Calculated properties

HfTa4Mo5(111) (P4/mmm, No. 123) by r2SCAN => work function 4.39 eV
MnRhBi3(010) (Cmmm, No. 65) by r2SCAN+rVV10 => work function 4.04 eV
Sc2TiPt3(112) (Immm, No. 71) by PBEsol => work function 4.03 eV
Mn5Ga2Si(201) (Cmcm, No. 63) by r2SCAN => work function 4.04 eV
Ta3Co(211) (Pm-3n, No. 223) by r2SCAN => work function 4.04 eV
Sc2GeS(001) (I4_1/amd, No. 141) by r2SCAN+rVV10 => work function 4.20 eV
CaMg3Cu(131) (Cmmm, No. 65) by r2SCAN => work function 3.45 eV
BaTl8 (I4/mmm), (112) surface by r2SCAN+rVV10 => work function 3.35 eV
Pd4CdSi2(100) (P4_2/mnm, No. 136) by r2SCAN => work function 4.35 eV
Sc4Au3Al (R-3m), (01-18) surface by r2SCAN+rVV10 => work function 3.87 eV
antiperovskite Nd3InN(211) by r2SCAN => work function 2.72 eV
Hf2CAs(10-12) (P6_3/mmc, No. 194) by r2SCAN => work function 3.69 eV
HfNi2Si2 (I4/mmm), (103) surface, no spin by r2SCAN => work function 4.50 eV
Hf2ZrGe2(111) (P4/mbm, No. 127) by r2SCAN => work function 4.16 eV
Pd2B(101) (Pnnm, No. 58) by r2SCAN => work function 5.10 eV
V2FeGe(111) (P4_2/mmc, No. 131) by r2SCAN => work function 4.01 eV